Simulation summary

crystal  symmetry  case  method  remark  result
PtRu₈  I4/mmm  -  MVS  -  N(E) within ~0.2 eV of EF 1.059 states/eV per atom
TaMn₂S₆  C2/m  spins ferromagnetic  vdW-DF-cx  doubtful: it includes the strain energy of another functional's geometry  enthalpy of formation -1.03 eV atom⁻¹
TaTiMn  Imma  -  SevenNet-l3i5 (machine-learned potential)  -  bulk modulus B 199 GPa
Zr3NiLiCuAl3  P-62c  at 3 GPa  r²SCAN  -  N(E) within ~0.4 eV of EF 0.555 states/eV per atom